[HSE] Cs6PtGa4S10 (P-1): computed energy band gap = 3.36 eV
[r²SCAN+rVV10] Ga3Mo3Ge2As (No. 43): volume per atom = 15.0 A^3/atom